We ran r2SCAN+rVV10 on the reaction O-H* + MoCl5 → O-MoCl4* + HCl at a full inhibitor layer of butanoic acid (bound by nPrCOOH + OH* → C4H7O2* + H2O; 3.4 per nm²), less one molecule per cell, on amorphous SiO2 surface bearing 4.1 OH groups per nm² (surface cell area 1.45 nm²) (remark: an unconfirmed saddle; one patch of a glass that a learned potential made; the slab has a lower form) and found that its transition-state H–Cl distance (reacting atoms) is 1.31 angstrom, its transition-state Mo–O distance (reacting atoms) is 2.00 angstrom, its shortest of 3 reacting O–H distances in the TS geometry is 0.98 angstrom, its d(O–H)_TS, longest of 3 reacting pairs is 2.01 angstrom and its transition-state Mo–Cl distance (reacting atoms) is 2.73 angstrom. We ran r2SCAN+rVV10 on the reaction O-H* + MoCl5 → O-MoCl4* + HCl at a full inhibitor layer of hexafluoroacetylacetone (enol) (bound by Hhfac + OH* → C5HO2F6* + H2O; 2.7 per nm²), less one molecule per cell, on amorphous Al2O3 with 7.2 OH per nm² (1.11 nm² cell) (remark: one patch of a glass that a learned potential made; the slab has a lower form) and found that its transition-state H–Cl distance (reacting atoms) is 1.50 angstrom, its transition-state Mo–O distance (reacting atoms) is 1.84 angstrom, its shortest of 3 reacting O–H distances in the TS geometry is 0.98 angstrom, its d(O–H)_TS, longest of 3 reacting pairs is 2.08 angstrom and its transition-state Mo–Cl distance (reacting atoms) is 2.68 angstrom.